First-principles data

compound  space group  theory  result
K<sub>2</sub>Mg<sub>2</sub>SbAs  P4mm  r²SCAN+rVV10  conduction-band effective mass parallel to the ab plane 0.22 m₀; electron effective mass along c 0.23 m₀
PtCuZn<sub>2</sub>  P4/mmm  r²SCAN  Drude plasma energy ħΩ_p 7.83 eV; square root of the mean-square Fermi velocity 9.65 ×10⁵ m/s; electrical resistivity times electron MFP 8.31 ×10⁻¹⁶ Ω m²; plasma frequency along the direction where it is lowest 7.37 eV; highest plasma frequency ω<sub>p</sub> in any direction 8.66 eV; ρλ along the most favorable axis 7.53 ×10⁻¹⁶ Ω m²
Zr<sub>2</sub>CoRu  P4/mmm  r²SCAN  absorptive part of the interband relative permittivity at 0.5 eV 35; absorptive part of the interband relative permittivity at 0.75 eV 17; absorptive part of the interband relative permittivity at 1 eV 18; absorptive part of the interband relative permittivity at 1.25 eV 21; absorptive part of the interband relative permittivity at 1.5 eV 21; absorptive part of the interband relative permittivity at 2 eV 18
CsPb(CO3)2  C2/c  r²SCAN  Cs 5p orbital occupancy per atom 6.0; centre of gravity of the occupied Cs 5p states with respect to the Fermi energy -6.53 eV; Pb 6s orbital occupancy per atom 1.7; centre of gravity of the occupied Pb 6s states with respect to the Fermi energy -5.83 eV; Pb 6p orbital occupancy per atom 0.9; centre of gravity of the occupied Pb 6p states with respect to the Fermi energy -5.36 eV